hybrid DFT (HSE06) predicts that MgTe (Cmc21) has a cell parameter a of 4.574 angstrom, a b lattice parameter of 7.918 angstrom, a lattice constant c of 7.440 angstrom, a calculated density of 3.744 g cm⁻³, an average nearest-neighbour interatomic distance of 2.795 angstrom and a Te–neighbour distance averaged over the 4 closest atoms of 2.797 angstrom. In experiments on MgTe (wurtzite, P63mc), the density is 3.85 g/cm³.
HSE12 gives the In3Al2N2P3 (11-20) surface (R3m) (5.7 Å thick) an EA of 4.15 eV.
DFT (PBEsol) predicts that Sr4NiPd3In4 (Pm) has an average volume per atom of 23.7 Å³/atom.
PET-MAD-S 1.6 (machine-learned potential) predicts that the neutral Au_Ag defect in Au5AgSb (P4/mmm) (28-atom simulation cell, with respect to the elemental phases) has a ΔE_f of 0.13 eV.
DFT (PBEsol) predicts that WIr (Cmmm) has an electronic DOS in a window of about ±0.4 eV centered on the Fermi energy of 0.720 states/eV per atom.
DFT (r2SCAN) gives the Ru3Rh (1 0 0) surface (Imm2) (8.1 Å thick) an average nearest-neighbour interatomic distance of 2.562 angstrom, a film thickness t from the outermost nuclear positions of 6.646 angstrom and a smallest interatomic separation of 2.539 angstrom.
HSEsol gives the neutral Au_Cu defect (next to 1 Cu, 1 In and 6 Sn) in Au2Cu3InSn6 (Cm) (36-atom host supercell) an electronic DOS in a window of about ±0.4 eV centered on the Fermi energy of 0.295 states/eV per atom.
DFT (r2SCAN) predicts that MoNi2 (I4/mmm) has an electronic DOS in a window of about ±0.2 eV centered on the Fermi energy of 0.965 states/eV per atom and a ⟨v_F⟩ of 3.383 10⁵ m/s.